DFT results

compound, functional, "forward barrier E_a,fwd, referenced to the adsorbed reactant [eV]", energy of the activated complex relative to the reactant in the gas phase [eV]
the reaction Ru(C2H5)Cp(CO)2* → Ru(cyclo[CCHCHCHCH])(C2H5)(CO)2* + H* on Ru(0001), RPBE//rev-vdW-DF2, 0.49, 0.15